First-principles data

PET-OMat-S (machine-learned potential) gives Cd<sub>2</sub>ScZn (F-43m) an arithmetic mean of the Voigt and Reuss shear moduli of 25.34 GPa, a Young's modulus (Voigt–Reuss–Hill average) of 67.15 GPa, a C11 of 79.30 GPa, a C12 of 56.15 GPa, a C44 of 42.52 GPa and a Poisson's ratio (Voigt–Reuss–Hill average) of 0.325. r2SCAN meta-GGA predicts that MgCd5S6 (Cm) (-3.6% biaxial strain in the (010) plane) has an ε<sub>s</sub> of 8.3. r2SCAN meta-GGA predicts that Tl<sub>2</sub>HfBr<sub>6</sub> (C2/m) has a unit-cell edge length a of 12.88 Å, a b of 7.466 Å, a c lattice constant of 7.674 Å, a calculated density of 5.934 g cm⁻³, a ⟨d<sub>NN</sub>⟩ of 2.782 Å and a lattice parameter β (conventional cell) of 126.0 °. HSE06 hybrid DFT gives CaAg2 (Imma) (+3% biaxial strain in the (010) plane) a calculated band gap of 0.00 eV. HSE06 hybrid DFT predicts that Cu<sub>2</sub>HgGeS<sub>2</sub>Te<sub>2</sub> (C2) ((010) biaxial strain, ε = -1%) has a calculated band gap of 0.71 eV. MACE-MPA-0 (machine-learned potential) predicts that TaNbPd<sub>2</sub> (P4/mmm) has a heat of formation of -0.31 eV atom⁻¹. r2SCAN+D3(BJ)-ATM gives CaCu4P2 (R-3m) (+0.5% biaxial strain in the (0001) plane) a calculated band gap of 0.00 eV. r2SCAN0 gives HfO2 (Pca21) (-1% biaxial strain in the (001) plane) a calculated band gap of 7.15 eV. As measured, unstrained HfO2 (phase not stated) has a band gap of 5.68 eV. DFT-LDA predicts that LaAsO<sub>3</sub> (R3m) has an ε<sub>s</sub> of 8.4. SevenNet-l3i5 (machine-learned potential) predicts that RhNiAl<sub>2</sub> (Fm-3m) has an arithmetic mean of the Voigt and Reuss shear moduli of 35.51 GPa, a Young's modulus (Voigt–Reuss–Hill average) of 99.55 GPa, a total energy with respect to the P4/mmm structure of -26.44 meV atom⁻¹ and a Poisson's ratio (Voigt–Reuss–Hill average) of 0.402. DFT (PBEsol) gives Cs<sub>3</sub>NaMoWO<sub>8</sub> (P3m1) ((0001) biaxial strain, ε = +1%) an elastic strain energy of 0.751 meV atom⁻¹ and a mean in-plane stress σ<sub>∥</sub> (positive = tensile) of 0.586 GPa. HSE06+D3(BJ) predicts that AuRhF<sub>4</sub> (Cmmm) has a V/N of 15.5 Å³/atom. DFT-LDA predicts that Na3P (P6/mmm) has a heat of formation of -0.30 eV atom⁻¹. Experimentally, Na3P (Na3As type, P63/mmc) has a formation enthalpy of -32 kcal/mol. HSE06 hybrid DFT gives CuNiGe<sub>3</sub>O<sub>8</sub> (Cm) a calculated band gap of 3.57 eV. DFT (PBEsol) gives Li<sub>3</sub>TaSe<sub>2</sub>Te<sub>2</sub> (Cmm2) an incompressibility of 9 GPa. HISS gives FeCo (Amm2) (remark: doubtful: it relaxed to a cell whose proportions differ from the given one's by over 8%) a calculated band gap of 0.00 eV. In experiments on FeCo (phase not stated), the band gap is 0 eV (metallic, no gap). DFT (PBEsol) predicts that ZnPtSn (F-43m) (keeping the MgPtSn lattice) has a room-temperature resistivity of 10.2 micro-ohm cm. sX-LDA gives Cd2I3Cl3 (C2) (+2% biaxial strain in the (001) plane) a calculated lowest direct band-gap energy E<sub>dir</sub> of 3.154 eV. PET-OMat-S (machine-learned potential) gives CdHgZn<sub>2</sub>Te<sub>2</sub>Se<sub>2</sub> (Cm) an incompressibility of 42 GPa. HSE06 hybrid DFT gives In<sub>2</sub>Ga<sub>3</sub>P<sub>3</sub>As<sub>2</sub> (R3m) ((11-20) biaxial strain, ε = +1%) a V/N of 23.8 Å³/atom. DFT (PBEsol) gives W2C (Pnnm) an electron-phonon mass enhancement parameter λ of 0.689 and a conduction-electron mean free path at room temperature of 4.339 nm. DFT (PBEsol) gives BaCaS<sub>2</sub> (P6<sub>3</sub>/mmc) an ε<sub>s</sub> of 12.1. SevenNet-0+D3(BJ) (machine-learned potential) gives In<sub>2</sub>AlN<sub>3</sub> (P3m1) (-1.5% [0001] uniaxial strain) an elastic strain energy of 2.566 meV atom⁻¹ and a longitudinal stress in uniaxial tension (+) or compression (−) of -3.910 GPa. r2SCAN meta-GGA predicts that NaLiMgS<sub>2</sub> (P3m1) has a calculated band gap of 3.60 eV. MACE-MPA-0 (machine-learned potential) predicts that WMoSiGe<sub>3</sub> (Cm) (-1% [100] uniaxial strain) has an elastic strain energy of 1.554 meV atom⁻¹ and a longitudinal stress in uniaxial tension (+) or compression (−) of -3.345 GPa. PET-MAD-S 1.6 (machine-learned potential) predicts that VZn<sub>3</sub>Ga<sub>3</sub> (R-3m) has a V/N of 15.6 Å³/atom. HSE06 hybrid DFT predicts that Sn<sub>5</sub>Ge<sub>4</sub>Pb<sub>3</sub> (Cm) has a density of states within about 0.4 eV of the Fermi energy of 0.101 states/eV per atom. N12 predicts that ZnO (R3m) has a calculated band gap of 1.30 eV. Measurements on ZnO (wurtzite, P63mc) find a band gap of 3.2 eV. r2SCAN+SOC predicts that HfTaGaC (P-3m1) ((11-20) biaxial strain, ε = -1%) has a density of states within about 0.2 eV of the Fermi energy of 0.288 states/eV per atom, an elastic strain energy of 3.512 meV atom⁻¹ and a mean in-plane stress σ<sub>∥</sub> (positive = tensile) of -3.731 GPa. GW (G0W0 from PBEsol) predicts that Al2HF5 (C2) has a calculated band gap of 11.02 eV. HSE06 hybrid DFT predicts that Ag<sub>2</sub>CuIn (Pmmm) (remark: without LO-TO splitting) has a highest phonon wavenumber at q = 0 (without LO–TO splitting) of 160 cm^-1. PBEsol+D4 gives In<sub>2</sub>Al<sub>2</sub>PAs<sub>3</sub> (P-4m2) ((110) biaxial strain, ε = +1%) (remark: without LO-TO splitting) a highest phonon wavenumber at q = 0 (without LO–TO splitting) of 371 cm^-1.